Calculated properties

Compound & Symmetry & System & Theory & Remark & Result \\
\hline
rhombohedral ordered Hg$_{0.2}$Zn$_{0.8}$S$_{0.4}$Te$_{0.6}$ & R3m, rhombohedral & neutral antisite tellurium on the mercury sublattice, 40-atom supercell, referenced to the pure elements & PET-OMat-S+D3(BJ) (machine-learned potential) & - & defect formation enthalpy ΔH$_f$ 1.51 eV \\
Cr3Si-type PtMo$_3$ & - & iron-for-platinum substitution, sublattice concentration 1/8 & DFT (PBEsol) & - & near-Fermi-level density of states (DOS, window half-width ≈ 0.4 eV) 0.972 states/eV per atom; spin polarization P close to the Fermi level -2.22 %; net spin magnetization integrated over the cell 2.837 μ_B; highest spin moment of any atom 2.221 μ_B \\
tetragonal BiCu$_2$Pd$_9$ & P4/mmm, tetragonal & neutral antisite bismuth on the copper sublattice, 24-atom supercell, referenced to the pure elements & DFT (PBEsol) & - & defect formation enthalpy ΔH$_f$ -0.59 eV \\
orthorhombic NiTaP & Pnma, orthorhombic & neutral boron at an interstitial site, 24-site supercell & DFT (PBEsol) & - & near-Fermi-level density of states (DOS, window half-width ≈ 0.4 eV) 0.384 states/eV per atom \\
tetragonal ordered CdSe$_{0.5}$Te$_{0.5}$ & I$\bar{4}$2d, tetragonal & (110) face, 4.4 Å thin film & BLYP & - & VBM depth below vacuum 5.42 eV \\
rhombohedral TlLuPo$_2$ & R$\bar{3}$m, rhombohedral & - & optB88-vdW & - & G$_{Hill}$ 19.60 GPa; Young's modulus (Voigt–Reuss–Hill average) 49.09 GPa; C11 59.39 GPa; C12 16.27 GPa; C13 23.34 GPa \\
rhombohedral In$_3$Te$_4$ & R$\bar{3}$m, rhombohedral & - & r2SCAN+D3(BJ) & - & near-Fermi-level density of states (DOS, window half-width ≈ 0.4 eV) 0.220 states/eV per atom \\
MoCuAl10 & P-1 & neutral Al vacancy (next to 10 Al, 1 Cu and 1 Mo), 36-atom cell & DFT (PBEsol) & - & near-Fermi-level density of states (DOS, window half-width ≈ 0.4 eV) 0.460 states/eV per atom \\
orthorhombic NiCoZr$_2$Sb$_2$ & Fdd2, orthorhombic & platinum-for-cobalt substitution, sublattice concentration 1/4 & PET-OMat-S (machine-learned potential) & - & substitutional energy 0.06 eV \\
monoclinic In$_3$Au$_2$Mg$_3$Ge & Cm, monoclinic & - & MACE-MPA-0 (machine-learned potential) & - & G$_{Hill}$ 7.96 GPa; Young's modulus (Voigt–Reuss–Hill average) 22.66 GPa; largest normal-mode wavenumber at the simulation cell's Brillouin-zone center 223.7 1/cm; ν (Hill average) 0.423; isotropic aggregate V$_P$ 2.854 km s⁻¹; shear sound speed (polycrystalline) 1.043 km s⁻¹ \\
LaO$_6$SbSn & P312, no. 149 & - & DFT (PBEsol) & - & lowest optical-branch frequency at the BZ center (negative for an imaginary mode) 124.0 1/cm; ⟨ε$_∞$⟩ 3.994; n$_∞$ (orientational average) 1.999; birefringence Δn (n$_e$ − n$_o$) -0.082 \\
orthorhombic Cu$_2$Ba$_2$S$_3$O & Fmmm, orthorhombic & - & r2SCAN meta-GGA & - & mean interatomic distance between sulfur and its 2 nearest neighbouring atoms 2.381 Å \\
Ru2B3 & P63/mmc & - & HISS & - & near-Fermi-level density of states (DOS, window half-width ≈ 0.4 eV) 0.142 states/eV per atom \\
FeMn$_3$Hf$_2$ & - & (10$\bar{1}$0) surface slab, ~12 Å thick, indexed on the ordered crystal's axes & r2SCAN meta-GGA & doubtful & near-Fermi-level density of states (DOS, window half-width ≈ 0.2 eV) 0.783 states/eV per atom; spin polarization P close to the Fermi level 4.76 %; highest spin moment of any atom 3.626 μ_B \\
cubic PdBaP & P2$_1$3, cubic & - & HISS & - & near-Fermi-level density of states (DOS, window half-width ≈ 0.4 eV) 0.336 states/eV per atom \\
orthorhombic Rh$_2$Ta & Cmcm, orthorhombic & (001) face, 7.8 Å thin film & r2SCAN+SOC & - & theoretical bandgap energy 0.00 eV \\